Simulation summary

Calculations on an O vacancy near the interface of the (001) face of monoclinic HfO$_2$ on amorphous SiO$_2$ (0.6 Å into the amorphous SiO2 from interface 1) with TASK (remark: one site in one model; shallow levels aren't counted) yield a lowest-energy charge state with the Fermi level at the valence-band maximum of monoclinic HfO$_2$ of 2 e and a lowest-formation-energy charge state for E$_F$ at the conduction band edge of m-HfO$_2$ of -1 e.